First-principles data

Task: estimate the r2SCAN meta-GGA result for F₃KO₃Rb₂W [Fmm2].
Answer: mean Bader charge on rubidium atoms 0.90 e, mean Bader charge on potassium atoms 0.87 e, mean Bader charge on tungsten atoms 3.12 e, mean Bader charge on oxygen atoms -1.15 e and mean Bader charge on fluorine atoms -0.79 e